According to B3LYP-D4/C-PCM with 12 explicit outer waters, [Cr(C2H3O2)2(H2O)4]+ in aqueous media (octahedral, quartet, ligand bound by 2 carboxyl O; ligand, in any protonation state: acetate) has a mean bond length from Cr to the ligand's carboxyl O of 1.977 Å, a mean bond length from Cr to water of 2.005 Å, a number of hydrogen bonds donated to the outer waters of 6 and a number of hydrogen bonds accepted from the outer waters of 5.